Computed values

hexagonal LaPt2Ag3 (space group P6/mmm); PBEsol; C33 234.7 GPa; C44 45.56 GPa; Drude ħω_p (rms average over x, y and z) 4.275 eV; intraband plasma energy for polarisation parallel to the basal plane 3.191 eV; Drude plasma energy ħω_p along the c axis 5.871 eV; bulk resistivity × MFP, directional mean 21.09 10⁻¹⁶ Ω m²
tetragonal LaScPt2Zn (space group I-4m2); PBEsol; C33 178.1 GPa; C44 11.76 GPa; Drude ħω_p (rms average over x, y and z) 3.673 eV; intraband plasma energy for polarisation parallel to the basal plane 3.835 eV; Drude plasma energy ħω_p along the c axis 3.326 eV; bulk resistivity × MFP, directional mean 14.29 10⁻¹⁶ Ω m²
trigonal BaSnWO6 (space group P312); PBEsol; C33 87.73 GPa; C44 30.01 GPa; ν_H 0.324; longitudinal acoustic velocity (polycrystalline average) 4.592 km s⁻¹; speed of sound (shear waves, polycrystal) 2.342 km s⁻¹; elastic Debye temperature θ_D 312.7 K
tetragonal AgNiSn (space group P42/mmc); PBEsol; C33 186.5 GPa; C44 45.15 GPa; ν_H 0.344; longitudinal acoustic velocity (polycrystalline average) 4.283 km s⁻¹; speed of sound (shear waves, polycrystal) 2.088 km s⁻¹; elastic Debye temperature θ_D 267.6 K